{"formula": "BiAlS₃(101̄) slab", "sg": "P2₁/c", "case": "terminated by S over S and S, from the bulk band edges", "xc": "r²SCAN+rVV10", "conduction band minimum below the vacuum level [eV]": 4.13}
{"formula": "Ag2GeS3", "sg": "Cc", "case": "(010) surface, ending in Ag over S, from the bulk band edges", "xc": "r2SCAN", "conduction band minimum below the vacuum level [eV]": 4.83}
{"formula": "Sr₃CaRhO₆(022̄1) slab", "sg": "R3̄c", "case": "terminated by O over SrCaO (out of SrCaO₂) and O, from the bulk band edges", "xc": "r2SCAN", "conduction band minimum below the vacuum level [eV]": 3.30}
{"formula": "wurtzite BeTe(101̄0) slab", "sg": "P6₃mc", "case": "terminated by BeTe over BeTe, from the bulk band edges", "xc": "r2SCAN", "conduction band minimum below the vacuum level [eV]": 2.76}